Benchmark for K2Hg3Sn2S8 (C2)

Band gap. Calculations give 1.60 eV with r²SCAN+D3(BJ), 1.27 eV with DFT-PBEsol and 2.89 eV with PBE0@PBE. Experiment gives 2.5 eV (β, monoclinic).